Simulation summary

Calculations on an In–N defect pair (InGe–NGe) in diamond-cubic Ge (space group Fd-3m) (at the measured lattice, charge -1, spin 1/2, about C3v symmetry, nucleus: Ge with 4 Ge at 2.45 to 2.48 Å, 4.21 Å from the atom with the most spin, mean of 6 alike) with HSE06 hybrid DFT (remark: the cell is far too small for this state; sensitive to the k-mesh; rough, as it's sensitive to the k-mesh; the isotropic part lacks core polarization) yield an isotropic ⁷³Ge hyperfine coupling a of -22.4 MHz and an axial ⁷³Ge hyperfine coupling b (A∥ = a + 2b) of -0.62 MHz.